First-principles data

According to r2SCAN+rVV10//rev-vdW-DF2, the reaction 1/2 W(s) + HI(g) → 1/2 WI2(s) + 1/2 H2(g) (remark: not checked against measurements) has a reaction energy without zero-point or thermal corrections of -0.69 eV, a ΔrG at 200 °C, pi = 1 bar for every gas of -0.21 eV, a ΔrG at 300 °C, pi = 1 bar for every gas of -0.12 eV and a ΔrG at 400 °C, pi = 1 bar for every gas of -0.03 eV.
At the RPBE//rev-vdW-DF2 level, the reaction 2 MoOCl4(g) + 4 H2(g) + 4/3 NH3(g) → Mo2N(s) + 1/6 N2(g) + 8 HCl(g) + 2 H2O(g) (remark: this method missed its lab check, putting depositions too far uphill) shows a reaction energy without zero-point or thermal corrections of 2.00 eV, a ΔrG at 200 °C, pi = 1 bar for every gas of -0.07 eV, a ΔrG at 300 °C, pi = 1 bar for every gas of -0.49 eV and a ΔrG at 400 °C, pi = 1 bar for every gas of -0.90 eV.